According to AMSET without the carriers' screening of phonons (r²SCAN's bands fitted to HSE06's, with spin-orbit coupling), In4Se5 (indium selenide) (C2, monoclinic) (temperature: 600, bands: hse06, carriers: electrons, doping: 19) has a mobility of electrons at 600 K by AMSET of 12 cm²/(V s), a mobility of electrons at 600 K by AMSET along the second-best axis of 15 cm²/(V s), a share of polar phonons in the pure crystal's scattering of electrons at 600 K of 88 %, a rate at which polar phonons scatter electrons in the pure crystal at 600 K of 252.5 per ps, a mobility with 10¹⁹ electrons per cm³ at 600 K by AMSET of 11 cm²/(V s) and a conductivity with 10¹⁹ electrons per cm³ at 600 K by AMSET of 18 S/cm.
According to AMSET without the carriers' screening of phonons (r²SCAN's bands fitted to HSE06's, with spin-orbit coupling), Ca2AuP (P21/m) (temperature: 600, bands: hse06, carriers: electrons, doping: 19) has a mobility of electrons at 600 K by AMSET of 63 cm²/(V s), a mobility of electrons at 600 K by AMSET along the second-best axis of 22 cm²/(V s), a share of polar phonons in the pure crystal's scattering of electrons at 600 K of 96 %, a rate at which polar phonons scatter electrons in the pure crystal at 600 K of 79.9 per ps, a mobility with 10¹⁹ electrons per cm³ at 600 K by AMSET of 54 cm²/(V s) and a conductivity with 10¹⁹ electrons per cm³ at 600 K by AMSET of 87 S/cm.
At the AMSET without the carriers' screening of phonons (r²SCAN's bands fitted to HSE06's, with spin-orbit coupling) level, intermetallic Sr3LuBi3 (Pnma, orthorhombic) shows a mobility of electrons at 600 K by AMSET of 10 cm²/(V s), a peak power factor with electrons at 600 K by AMSET of 5.1 μW/(cm K²), a Seebeck coefficient with 10¹⁹ electrons per cm³ at 600 K by AMSET of -384 μV/K, a peak figure of merit with electrons at 600 K for an assumed lattice of 0.27, a mobility of electrons at 600 K by AMSET along the second-best axis of 8 cm²/(V s) and a rate at which polar phonons scatter electrons in the pure crystal at 600 K of 200.7 per ps.
According to AMSET without the carriers' screening of phonons (r²SCAN's bands fitted to HSE06's, with spin-orbit coupling), Cs2NaSn3Sb3 (cesium sodium tin antimonide) (P3m1, trigonal) (temperature: 600, bands: hse06, carriers: electrons, doping: 19) has a mobility of electrons at 600 K by AMSET of 66 cm²/(V s), a mobility of electrons at 600 K by AMSET along the second-best axis of 86 cm²/(V s), a share of polar phonons in the pure crystal's scattering of electrons at 600 K of 86 %, a rate at which polar phonons scatter electrons in the pure crystal at 600 K of 64.9 per ps, a mobility with 10¹⁹ electrons per cm³ at 600 K by AMSET of 55 cm²/(V s) and a conductivity with 10¹⁹ electrons per cm³ at 600 K by AMSET of 88 S/cm.